Simulation summary

At the r2SCAN+DMFT at 600 K with a fixed double counting, paramagnetic level, Nb12CrAl5C6 (space group P-62m) (double counting: fixed, bands: r2scan, kelvin: 600) shows a DMFT bandgap E_g in the PM phase of 0.0 eV, a long-time local moment from DMFT of 1.91 μ_B and a DMFT local moment μ_loc (instantaneous) of 2.82 μ_B. At the PBEsol+DMFT at 600 K with a fixed double counting, paramagnetic level, ZrFeSi (space group P4/nmm) (double counting: fixed, bands: pbesol, kelvin: 600) shows a DMFT bandgap E_g in the PM phase of 0.0 eV, a m*/m_band (DMFT) of 3.08, a DMFT Sommerfeld coefficient C_el/T per formula unit of 51.6 mJ/(mol K²), a maximum persistent local magnetic moment along one axis in the paramagnetic state (DMFT) of 1.51 μ_B and a largest unscreened (instantaneous) local moment along one axis within DMFT of 2.18 μ_B. According to PBEsol+DMFT at 600 K with a fixed double counting, paramagnetic, Ti2Cr3Ge4 (space group Pnma) (double counting: fixed, bands: pbesol, kelvin: 600) has a DMFT bandgap E_g in the PM phase of 0.0 eV, a m*/m_band (DMFT) of 2.48, a DMFT Sommerfeld coefficient C_el/T per formula unit of 64.6 mJ/(mol K²), a maximum persistent local magnetic moment along one axis in the paramagnetic state (DMFT) of 1.58 μ_B and a largest unscreened (instantaneous) local moment along one axis within DMFT of 2.57 μ_B. According to PBEsol+DMFT at 600 K with a fixed double counting, paramagnetic, TaNb4Mn4P4 (space group I4/m) (double counting: fixed, bands: pbesol, kelvin: 600) has a DMFT bandgap E_g in the PM phase of 0.0 eV, a m*/m_band (DMFT) of 1.69, a DMFT Sommerfeld coefficient C_el/T per formula unit of 44.8 mJ/(mol K²), a maximum persistent local magnetic moment along one axis in the paramagnetic state (DMFT) of 0.78 μ_B and a largest unscreened (instantaneous) local moment along one axis within DMFT of 2.16 μ_B. At the PBEsol+DMFT at 600 K with a fixed double counting, paramagnetic level, LiMg2Fe3Te6 (space group P-31m) (double counting: fixed, bands: pbesol, kelvin: 600) shows a DMFT bandgap E_g in the PM phase of 0.0 eV, a maximum persistent local magnetic moment along one axis in the paramagnetic state (DMFT) of 3.01 μ_B and a largest unscreened (instantaneous) local moment along one axis within DMFT of 3.12 μ_B. According to PBEsol+DMFT at 600 K with a fixed double counting, paramagnetic, LiFe3PdGa3Al2 (space group P4/nmm) (double counting: fixed, kelvin: 600) has a DMFT bandgap E_g in the PM phase of 0.0 eV, a m*/m_band (DMFT) of 1.59, a DMFT Sommerfeld coefficient C_el/T per formula unit of 35.5 mJ/(mol K²), a maximum persistent local magnetic moment along one axis in the paramagnetic state (DMFT) of 0.60 μ_B and a largest unscreened (instantaneous) local moment along one axis within DMFT of 1.74 μ_B. At the r2SCAN+DMFT at 600 K with U = 5.4 eV, J = 0.7 eV and a fixed double counting, paramagnetic level, Mn5B3 (space group I4/mcm) (u: 5.4, j: 0.7, double counting: fixed, bands: r2scan, kelvin: 600) shows a DMFT bandgap E_g in the PM phase of 0.0 eV, a maximum persistent local magnetic moment along one axis in the paramagnetic state (DMFT) of 0.70 μ_B and a largest unscreened (instantaneous) local moment along one axis within DMFT of 2.01 μ_B. At the PBEsol+DMFT at 600 K with U = 4 eV and a fixed double counting, paramagnetic level, CoNi (space group P-3m1) (u: 4.0, double counting: fixed, bands: pbesol, kelvin: 600) shows a DMFT bandgap E_g in the PM phase of 0.0 eV, a m*/m_band (DMFT) of 1.50, a DMFT Sommerfeld coefficient C_el/T per formula unit of 18.0 mJ/(mol K²), a maximum persistent local magnetic moment along one axis in the paramagnetic state (DMFT) of 0.63 μ_B and a largest unscreened (instantaneous) local moment along one axis within DMFT of 1.60 μ_B.